rock salt tin monophosphide, -3% uniaxial strain along [001]
functional: vdW-DF2
remark: without LO-TO splitting
top optical phonon: 121 cm⁻¹

SnSiO4 [P2_1/c, no. 14], -2.4% biaxial strain in the (001) plane
functional: r²SCAN
longest distance from O to its first shell of neighbours: 2.070 Å
strain normal to the (001) plane: 1.628 %

VTi2CN2 [C2/m, no. 12], C2/m order
functional: GGA-PBE
volume: 9.5 Å³ per atom

MoCaSr2O6 [Fm-3m, no. 225]
functional: PET-OMat-S (machine-learned potential)
remark: without LO-TO splitting
top optical phonon: 805 cm⁻¹

ZrCuSi2 [P4/nmm], -1% biaxial strain in the (001) plane
functional: GGA-PBE
density of states within about 0.2 eV of the Fermi level: 0.402 states/eV per atom
energy relative to the unstrained cell: 2.338 meV/atom
mean in-plane stress, positive in tension: -2.368 GPa

RuMn3Si4 [R3, no. 146], at 4 GPa
functional: GGA-PBE
net moment: 0.36 μB per atom

Mo2S3Se, 2D sheet
functional: GGA-PBEsol
lattice constant a: 3.171 Å
lattice constant b: 5.488 Å
mean distance to the nearest neighbour: 2.409 Å
height between the outermost atoms: 3.272 Å

Co2SSb2O [Pm, no. 6], +1.5% biaxial strain in the (010) plane
functional: r²SCAN
remark: doubtful
density of states within about 0.2 eV of the Fermi level: 0.149 states/eV per atom

SnSi5C6 [P31m, no. 157]
functional: LDA
remark: doubtful: it includes the strain energy of another functional's geometry
energy of formation: -0.07 eV per atom

SC16 gallium monoarsenide
functional: GGA-PBEsol
remark: doubtful
lowest optical phonon at the zone centre (negative if imaginary): 58.47 cm⁻¹

CoKO4 [I4_1/a, no. 88]
functional: PET-OMat-S (machine-learned potential)
volume: 16.7 Å³ per atom

MgAlCH [P4/mmm, no. 123], +1.5% uniaxial strain along [110]
functional: GGA-PBEsol
lattice constant a: 3.033 Å
lattice constant c: 4.320 Å
density: 2.688 g/cm³
mean distance to the nearest neighbour: 2.120 Å
shortest distance from Al to its first shell of neighbours: 2.120 Å
longest distance from Al to its first shell of neighbours: 2.169 Å